Computed values

| Formula | Space group | System | Functional | Remark | Result |
|---|---|---|---|---|---|
| NiO(100) at zero adsorbate coverage | - | top Ni atom (originally bonded to 5 O) carrying 1 acac (the surface has 1 H on its O atoms), periodic surface cell, 1.38 nm² in area | r2SCAN+rVV10 | - | Bader charge of the Ni atom 1.29 e; total Bader charge of the ligands -0.76 e; outward displacement of the Ni atom 0.11 Å; length of the Ni atom's shortest bond to the surface 2.04 Å; number of the Ni atom's remaining bonds to the surface 4 |
| surface reaction SiH2Cl(ads) → SiH2(ads) + Cl(ads) on C49-TiSi2(021) with Si termination (lattice parameters a < c < b) | - | - | optB88-vdW//rev-vdW-DF2 | not checked against measurements | reaction energy (each species adsorbed separately) -0.24 eV |
| film of HfO2 on nitrided-SiO2/Si(001) | - | O atom (bonded to 4 Hf at 2.06 to 2.47 Å; 3.6 Å into the amorphous HfO2 from the SiO2/HfO2 interface nearest the channel's upper face) in a stack | PBEsol ΔSCF on HSE06 geometries | atoms' shifts narrowly missed their lab check; one small model of the interface; a final state kept from drawing electrons into an empty level; includes this model's interface dipole | core-level O 1s binding-energy shift (relative to the mean line inside the amorphous SiO2 on the channel's upper face) -1.11 eV; initial-state part of the O 1s shift (relative to the mean line inside the amorphous SiO2 on the channel's upper face) 0.11 eV; final-state (screening) part of the O 1s shift (relative to the mean line inside the amorphous SiO2 on the channel's upper face) -1.22 eV |
| Ca1 Pt1 Si1 | Pnma | r2SCAN-optimized geometry with lattice parameters b < a < c | DFT-HSE06 | - | ballistic conductance per area (across the (001) plane) 0.428 ×10¹⁵ S/m²; ballistic conductance per area (across the (100) plane) 0.370 ×10¹⁵ S/m²; ballistic conductance per area (across the (010) plane) 0.537 ×10¹⁵ S/m²; ballistic conductance per area (across the (110) plane) 0.498 ×10¹⁵ S/m²; ballistic conductance per area (across the (101) plane) 0.432 ×10¹⁵ S/m²; ballistic conductance per area (across the (011) plane) 0.534 ×10¹⁵ S/m² |
| the aqueous cleavage of the B-N bond of B(OH)2-NHSiH3 (a cluster model of SiBN) by OH⁻ | - | 3 further explicit waters, etchant at 1 mol/L, associative path | r2SCAN-D4/SMD//B3LYP-D4 | this method missed its lab check | Gibbs energy of the reactant complex relative to the separated reactants (25 °C) -3.4 kJ/mol; Gibbs energy of the first transition state relative to the separated reactants (B-O forms and H transfer, 25 °C) 52.0 kJ/mol; Gibbs energy of the first intermediate relative to the separated reactants (adduct, 25 °C) 14.9 kJ/mol; Gibbs energy of the second transition state relative to the separated reactants (H transfer, 25 °C) 26.4 kJ/mol; Gibbs energy of the second intermediate relative to the separated reactants (adduct, 25 °C) 27.2 kJ/mol; Gibbs energy of the third transition state relative to the separated reactants (B-N breaks, 25 °C) 27.1 kJ/mol |
| bare β-Si3N4(0001) | - | surface Si atom (bonded to 4 N, and to Zn of the adsorbate; 1.8 Å below the adsorbate-free surface's top heavy atom) beside reacted ZnEt2 (split into C2H5Zn (on N and Si) and C2H5 (on Si)), coverage 0.67 per nm² | HSE06 ΔSCF on r2SCAN+rVV10 geometries | its lab check passed, but had no case like this; the surface is metastable, as it has a lower form; other products may be lower | core-level Si 2p3/2 binding energy (from the vacuum level of the adsorbate-free surface, calibrated to one measured line) 107.01 eV; core-level Si 2p3/2 binding-energy shift (relative to the substrate's own line) 0.20 eV |
| dissociation of adsorbed CH2NCH into adsorbed CH2NC and an adsorbed H atom on Si-terminated IrSi(011) (axes b < a < c) | - | - | r2SCAN+rVV10//rev-vdW-DF2 | not checked against measurements | reaction energy (each species adsorbed separately) -0.09 eV |
| hydroxyl-terminated hexagonal La2O3(0001) with a surface OH density of 10.0 nm⁻² | - | C atom (in C2H5S; bonded to 2 H, C and S) of reacted EtSH (split into C2H5S (on La) and H (on O)), at a coverage of 0.83/nm² | r2SCAN ΔSCF on r2SCAN+rVV10 geometries | not checked against measurements; one of several forms of this termination; the surface is metastable, as it has a lower form; other products may be lower; a little less sure, as it converged slowly | core-level C 1s binding-energy shift (relative to C bonded to 2 H, C and S in gaseous EtSH) -2.46 eV; final-state (screening) part of the C 1s shift (relative to C bonded to 2 H, C and S in gaseous EtSH) -1.31 eV |
| amorphous-state AlF3 | - | reaction Al* + 3 F* + Ga(NMe2)3(g) → Al vacancy + AlF2(NMe2)(g) + GaF(NMe2)2(g) at a top Al atom (originally bonded to 5 F), periodic surface cell, 1.39 nm² in area | r2SCAN+rVV10 | this method missed its lab check on which materials etch; one site of one small amorphous model | overall reaction energy per atom removed 4.55 eV |
| rearranged form of bare β-Ga2O3(010), after adsorbing 15.3 HCl per nm² | - | reaction HCl(g) → HCl(surface, split or whole), 1.37 nm² cell | rev-vdW-DF2//r2SCAN+rVV10 | not checked against measurements; a rebuilt layer, which a real surface needn't reach | mean reaction energy (from zero up to this coverage) -0.96 eV; mean reaction energy (from 10.2 per nm² up to this coverage) -0.17 eV |
| near-interface N-Al3 dangling bond for Al2O3 on Al0.25Ga0.75N(0001) | - | 1.1 Å into the Al0.25Ga0.75N from interface 2, the N face, (000-1), of Al0.25Ga0.75N against Al2O3, total charge 0, reaction: N• + H2 → N-H + H | DFT-HSE06 | one path at one site in one model; the H2 is bound to the site; the released atom ends up bonded, not free; a doubtful saddle; no saddle lies above both ends; not checked against measurements | reverse barrier 0.75 eV |
| freestanding ZrO2 membrane with (111) faces and 5 cation layers, derived from the polar oIII polymorph (Pca2_1) | - | substitutions of 2 N for 3 O on both sides, 1 per 46 Å² cell on each, polar c-axis | PBEsol on r2SCAN+rVV10 geometries | not checked against measurements; includes the effect of the field from its faces' net charge; it may have no barrier to the lower form; only metastable | excess energy per surface area (mean of both faces, relative to the crystal and free NH3 and H2O at 0 K) 2.928 J/m²; energy relative to the bulk monoclinic (P21/c) phase and free NH3 and H2O at 0 K 888.5 meV per cation; energy change from the bare film (per 3 O replaced by 2 N, taking up NH3 and giving off H2O, negative if favorable) 4.675 eV |